First-principles data

compound; space group; functional; K_0 [GPa]; measured
Rb2Au2HfTe4; C2/m; PET-OMat-S (machine-learned potential); 25; -
H-phase Ti2AlC; -; DFT (PBEsol); 146; bulk modulus 144 GPa (MAX phase)
Sc2InAl2N5; P-1; SevenNet-l3i5+D3(BJ) (machine-learned potential); 204; -
Pd2PtCu5; Cmmm; PET-OMat-S (machine-learned potential); 159; -
1T-HfTe2; -; r2SCAN+D3(BJ); 26; -
Co7Ag; P-6m2; EAM (force field); 171; -
Rh8Cu; I4/mmm; SevenNet-l3i5 (machine-learned potential); 243; -
ZnB2GeO6; R-3; MACE-MPA-0 (machine-learned potential); 161; -